{"formula": "(0001) beta-Ge3N4 surface", "case": "7.7 Å thick film", "xc": "LDA", "electron affinity [eV]": 5.26}
{"formula": "cubic O3SrTi", "sg": "#221", "case": "neutral Ti-on-Sr antisite defect, 40-atom supercell, referenced to the pure elements", "xc": "PET-OMat-S+D3(BJ) (machine-learned potential)", "defect formation energy [eV]": 5.07}
{"formula": "AlInPSb", "sg": "#8", "xc": "LDA", "volume [Å³ per atom]": 26.4}
{"formula": "C3Ge2Si5", "sg": "#8", "xc": "PBE+D3(BJ)", "density of states within about 0.4 eV of the Fermi level [states/eV per atom]": 0.212}